Computed values

[r²SCAN-D4//ωB97X-D3(BJ)] reactant complex of the gas-phase abstraction Ir(acac)(CO)2 + F → Ir(CH3C(O)CHC(CH2)O)(CO)2 + HF, doublet; acac: acetylacetonate (remark: not checked against measurements): enthalpy at 298 K relative to the separated reactants = -225.0 kJ/mol
[r²SCAN-D4//ωB97X-D3(BJ) (ωB97X-V for some structures)] reactant complex of the gas-phase abstraction Co(Me-amd)2 + OH → Co(CH3NC(CH3)NCH2)(Me-amd) + H2O, triplet; Me-amd: N,N'-dimethylacetamidinate (remark: not checked against measurements): enthalpy at 298 K relative to the separated reactants = -242.7 kJ/mol